At the PET-OMAD-S (machine-learned potential) level, ordered Mg0.4Cd0.6S (space group I-4m2, No. 119) shows an elastic constant C44 of 24.77 GPa, a Poisson's ratio (Hill average) of 0.368, a longitudinal speed of sound in a polycrystal of 4.604 km/s, a transverse speed of sound in a polycrystal of 2.103 km/s and an elastic Debye temperature of 245.3 K.
At the PET-OMAD-S (machine-learned potential) level, SrCaPI (space group R3m, No. 160) shows an elastic constant C44 of 17.79 GPa, a Poisson's ratio (Hill average) of 0.242, a longitudinal speed of sound in a polycrystal of 3.834 km/s, a transverse speed of sound in a polycrystal of 2.238 km/s and an elastic Debye temperature of 235.6 K.
At the PBEsol level, Ba2P (space group Fm-3m, No. 225) shows an elastic constant C44 of 6.72 GPa, a Poisson's ratio (Hill average) of 0.348, a longitudinal speed of sound in a polycrystal of 3.173 km/s, a transverse speed of sound in a polycrystal of 1.530 km/s and an elastic Debye temperature of 155.3 K.
At the PET-OMat-S (machine-learned potential) level, ordered Cd0.75Mg0.25Se0.5Te0.5 (space group P3m1, No. 156) shows an elastic constant C44 of 11.93 GPa, a Poisson's ratio (Hill average) of 0.342, a longitudinal speed of sound in a polycrystal of 3.413 km/s, a transverse speed of sound in a polycrystal of 1.672 km/s and an elastic Debye temperature of 175.1 K.
According to PBEsol, Al3B3P4As2 (space group P3m1) has an elastic constant C44 of 51.20 GPa, a Poisson's ratio (Hill average) of 0.241, a Vickers hardness (empirical estimate) of 9.691 GPa, a longitudinal speed of sound in a polycrystal of 7.627 km/s, a transverse speed of sound in a polycrystal of 4.454 km/s and an elastic Debye temperature of 577.0 K.
At the SevenNet-0 (machine-learned potential) level, Ti2ZnAl (space group P4/mmm, No. 123) shows an elastic constant C44 of 38.40 GPa, a Poisson's ratio (Hill average) of 0.403, a longitudinal speed of sound in a polycrystal of 5.731 km/s, a transverse speed of sound in a polycrystal of 2.306 km/s and an elastic Debye temperature of 311.0 K.
According to SevenNet-0 (machine-learned potential), Ni2AuGa (space group P4/mmm) has an elastic constant C44 of 39.50 GPa, a Poisson's ratio (Hill average) of 0.395, a longitudinal speed of sound in a polycrystal of 4.035 km/s, a transverse speed of sound in a polycrystal of 1.681 km/s and an elastic Debye temperature of 238.3 K.
According to PBEsol, ScAgTe2 (space group P-3m1) has an elastic constant C44 of 24.03 GPa, a Poisson's ratio (Hill average) of 0.338, a longitudinal speed of sound in a polycrystal of 3.711 km/s, a transverse speed of sound in a polycrystal of 1.838 km/s and an elastic Debye temperature of 209.7 K.
At the r2SCAN level, chalcopyrite silver aluminum selenide shows an elastic constant C44 of 21.46 GPa, a Poisson's ratio (Hill average) of 0.365, a longitudinal speed of sound in a polycrystal of 4.102 km/s, a transverse speed of sound in a polycrystal of 1.893 km/s and an elastic Debye temperature of 218.4 K.
At the PBEsol level, VRuRhZn (space group F-43m, No. 216) shows an elastic constant C44 of 111.2 GPa, a Poisson's ratio (Hill average) of 0.322, a longitudinal speed of sound in a polycrystal of 6.126 km/s, a transverse speed of sound in a polycrystal of 3.142 km/s and an elastic Debye temperature of 444.9 K.
At the SevenNet-l3i5 (machine-learned potential) level, Ti4W (space group I4/m, No. 87) shows an elastic constant C44 of 23.38 GPa, a Poisson's ratio (Hill average) of 0.422, a longitudinal speed of sound in a polycrystal of 4.821 km/s, a transverse speed of sound in a polycrystal of 1.772 km/s and an elastic Debye temperature of 235.0 K.
At the PBEsol level, Ga5SbAs4 (space group I-4m2) shows an elastic constant C44 of 49.33 GPa, a Poisson's ratio (Hill average) of 0.245, a Vickers hardness (empirical estimate) of 5.994 GPa, a longitudinal speed of sound in a polycrystal of 4.676 km/s, a transverse speed of sound in a polycrystal of 2.717 km/s and an elastic Debye temperature of 312.1 K.